Calculated properties

We ran r2SCAN+rVV10 on HgSnSe (P3m1) and found that its EFG V<sub>zz</sub> (Hg) is -1.48 ×10²¹ V/m², its EFG asymmetry (Hg) is 0.00, its Hg quadrupolar coupling constant C<sub>Q</sub> (absolute value) is 13.8 MHz and its frequency of the uppermost Hg NQR line is 6.92 MHz.

When Ag2Hg2US6 (C2/m, #12) is calculated with r2SCAN+rVV10, the EFG V<sub>zz</sub> (Hg) is -55.0 ×10²¹ V/m², the EFG asymmetry (Hg) is 0.15, the Hg quadrupolar coupling constant C<sub>Q</sub> (absolute value) is 515 MHz and the frequency of the uppermost Hg NQR line is 258 MHz.

When Ni<sub>3</sub>AuBi<sub>8</sub> (R-3, No. 148) is calculated with DFT (r2SCAN), the EFG V<sub>zz</sub> (Au) is 7.92 ×10²¹ V/m² and the EFG asymmetry (Au) is 0.00.

When TlHgAuTe2 (P2/c) is calculated with r2SCAN+rVV10, the EFG V<sub>zz</sub> (Au) is -45.3 ×10²¹ V/m², the EFG asymmetry (Au) is 0.15, the Au quadrupolar coupling constant C<sub>Q</sub> (absolute value) is 599 MHz and the frequency of the uppermost Au NQR line is 301 MHz.

When Ba<sub>2</sub>AuUS<sub>5</sub> (Cmc2<sub>1</sub>, No. 36) is calculated with r2SCAN+rVV10, the EFG V<sub>zz</sub> (Au) is 30.1 ×10²¹ V/m², the EFG asymmetry (Au) is 0.77, the Au quadrupolar coupling constant C<sub>Q</sub> (absolute value) is 399 MHz and the frequency of the uppermost Au NQR line is 218 MHz.

We ran DFT (r2SCAN) on Ac<sub>2</sub>CdOsO<sub>8</sub> (P-1, No. 2) and found that its EFG V<sub>zz</sub> (Os) is -10.1 ×10²¹ V/m² and its EFG asymmetry (Os) is 0.77.

We ran DFT (r2SCAN) on HfPdAu (Cmmm, No. 65) and found that its EFG V<sub>zz</sub> (Au) is -9.43 ×10²¹ V/m² and its EFG asymmetry (Au) is 0.50.

We ran DFT (r2SCAN) on SrZrPt2Ga2 (P-3m1) and found that its EFG V<sub>zz</sub> (Pt) is 33.3 ×10²¹ V/m² and its EFG asymmetry (Pt) is 0.00.

We ran DFT (r2SCAN) on Ca3Pt6SiB2 (R-3m) and found that its EFG V<sub>zz</sub> (Pt) is -10.2 ×10²¹ V/m², its EFG asymmetry (Pt) is 0.71, its EFG V<sub>zz</sub> (Si) is 0.04 ×10²¹ V/m², its EFG V<sub>zz</sub> (B) is -0.07 ×10²¹ V/m² and its B quadrupolar coupling constant C<sub>Q</sub> (absolute value) is 0.065 MHz.

We ran r2SCAN+U on SrPuIrO6 (P-31c) and found that its EFG V<sub>zz</sub> (Ir) is 22.0 ×10²¹ V/m² and its EFG asymmetry (Ir) is 0.55.

When Pd<sub>15</sub>AuIn<sub>4</sub> (P4/mmm, No. 123) is calculated with DFT (r2SCAN), the EFG V<sub>zz</sub> (Au) is 1.11 ×10²¹ V/m², the EFG asymmetry (Au) is 0.00, the Au quadrupolar coupling constant C<sub>Q</sub> (absolute value) is 14.7 MHz and the frequency of the uppermost Au NQR line is 7.36 MHz.

We ran DFT (r2SCAN) on LaNiPt2 (R-3m) and found that its EFG V<sub>zz</sub> (Pt) is -26.5 ×10²¹ V/m² and its EFG asymmetry (Pt) is 0.15.

When CH<sub>6</sub>Cl<sub>3</sub>HgN (P3<sub>2</sub>, No. 145) is calculated with r2SCAN+rVV10, the EFG V<sub>zz</sub> (Hg) is -39.5 ×10²¹ V/m² and the EFG asymmetry (Hg) is 0.13.

We ran DFT (r2SCAN) on CuAuZn3 (Cmcm) and found that its EFG V<sub>zz</sub> (Au) is 3.50 ×10²¹ V/m² and its EFG asymmetry (Au) is 0.05.

We ran DFT (r2SCAN) on Ba6RhPd (P-31c) and found that its EFG V<sub>zz</sub> (Ba) is -7.08 ×10²¹ V/m², its EFG asymmetry (Ba) is 0.33, its Ba quadrupolar coupling constant C<sub>Q</sub> (absolute value) is 40.4 MHz, its frequency of the uppermost Ba NQR line is 20.6 MHz, its EFG V<sub>zz</sub> (Pd) is -0.32 ×10²¹ V/m² and its EFG asymmetry (Pd) is 0.00.

When Co<sub>3</sub>Pt (Cmmm, No. 65) is calculated with DFT (r2SCAN), the EFG V<sub>zz</sub> (Pt) is 6.95 ×10²¹ V/m² and the EFG asymmetry (Pt) is 0.83.

When RhPd3Pt3 (R-3) is calculated with DFT (r2SCAN), the EFG V<sub>zz</sub> (Pt) is -1.72 ×10²¹ V/m² and the EFG asymmetry (Pt) is 0.31.

We ran r2SCAN+U on AgMnIrCl<sub>6</sub> (P-31c, No. 163) and found that its EFG V<sub>zz</sub> (Ir) is -0.35 ×10²¹ V/m², its EFG asymmetry (Ir) is 0.00, its Ir quadrupolar coupling constant C<sub>Q</sub> (absolute value) is 6.88 MHz and its frequency of the uppermost Ir NQR line is 3.44 MHz.

When Ni<sub>3</sub>Pt<sub>2</sub>Al<sub>4</sub> (C2/m, No. 12) is calculated with DFT (r2SCAN), the EFG V<sub>zz</sub> (Pt) is 12.8 ×10²¹ V/m² and the EFG asymmetry (Pt) is 0.33.

When TiNiPdPt (I-4m2, No. 119) is calculated with DFT (r2SCAN), the EFG V<sub>zz</sub> (Ni) is 0.23 ×10²¹ V/m².

When La<sub>3</sub>RhPt (P2<sub>1</sub>/m, No. 11) is calculated with DFT (r2SCAN), the EFG V<sub>zz</sub> (Pt) is 12.1 ×10²¹ V/m² and the EFG asymmetry (Pt) is 0.54.

When BaLaAuO<sub>3</sub> (Cmcm, No. 63) is calculated with DFT (r2SCAN), the EFG V<sub>zz</sub> (Au) is -55.3 ×10²¹ V/m², the EFG asymmetry (Au) is 0.14, the Au quadrupolar coupling constant C<sub>Q</sub> (absolute value) is 732 MHz and the frequency of the uppermost Au NQR line is 367 MHz.

When ScPdPtAg (Pmmm, No. 47) is calculated with DFT (r2SCAN), the EFG V<sub>zz</sub> (Pt) is -18.7 ×10²¹ V/m² and the EFG asymmetry (Pt) is 0.53.

We ran DFT (r2SCAN) on platinum monosilicide (I4/mcm, No. 140) and found that its EFG V<sub>zz</sub> (Pt) is 45.1 ×10²¹ V/m² and its EFG asymmetry (Pt) is 0.25.

We ran DFT (r2SCAN) on InMo4S8 (F-43m) and found that its EFG V<sub>zz</sub> (In) is 1.89 ×10²¹ V/m², its EFG asymmetry (In) is 0.00, its In quadrupolar coupling constant C<sub>Q</sub> (absolute value) is 35.2 MHz, its frequency of the uppermost In NQR line is 5.87 MHz, its EFG V<sub>zz</sub> (Mo) is 2.70 ×10²¹ V/m² and its EFG asymmetry (Mo) is 0.00.

When LaY<sub>2</sub>Ir<sub>2</sub>PtZn<sub>3</sub> (Amm2, No. 38) is calculated with DFT (r2SCAN), the EFG V<sub>zz</sub> (Ir) is 22.6 ×10²¹ V/m², the EFG asymmetry (Ir) is 0.49, the Ir quadrupolar coupling constant C<sub>Q</sub> (absolute value) is 447 MHz, the frequency of the uppermost Ir NQR line is 232 MHz, the EFG V<sub>zz</sub> (Pt) is -3.83 ×10²¹ V/m² and the EFG asymmetry (Pt) is 0.19.

When Rb<sub>2</sub>HgIn<sub>2</sub>I<sub>6</sub> (P-1, No. 2) is calculated with r2SCAN+rVV10, the EFG V<sub>zz</sub> (Hg) is -62.4 ×10²¹ V/m² and the EFG asymmetry (Hg) is 0.09.

When LaGd<sub>2</sub>Mg<sub>3</sub>Pd<sub>2</sub>Au (Amm2, No. 38) is calculated with DFT (r2SCAN), the EFG V<sub>zz</sub> (La) is 0.75 ×10²¹ V/m², the La quadrupolar coupling constant C<sub>Q</sub> (absolute value) is 3.75 MHz and the frequency of the uppermost La NQR line is 0.732 MHz.

We ran DFT (r2SCAN) on Zr<sub>3</sub>Ni<sub>2</sub>PtZn<sub>3</sub> (P-62m, No. 189) and found that its EFG V<sub>zz</sub> (Pt) is 13.2 ×10²¹ V/m² and its EFG asymmetry (Pt) is 0.00.

When RhIrPd2 (R3m) is calculated with DFT (r2SCAN), the EFG V<sub>zz</sub> (Ir) is 6.93 ×10²¹ V/m², the EFG asymmetry (Ir) is 0.00, the Ir quadrupolar coupling constant C<sub>Q</sub> (absolute value) is 137 MHz and the frequency of the uppermost Ir NQR line is 68.3 MHz.

When TiPt<sub>2</sub>Zn<sub>2</sub> (Cmmm, No. 65) is calculated with DFT (r2SCAN), the EFG V<sub>zz</sub> (Pt) is -16.1 ×10²¹ V/m² and the EFG asymmetry (Pt) is 0.30.

When Ba<sub>4</sub>NiAu (C2/c, No. 15) is calculated with DFT (r2SCAN), the EFG V<sub>zz</sub> (Au) is 7.03 ×10²¹ V/m² and the EFG asymmetry (Au) is 0.44.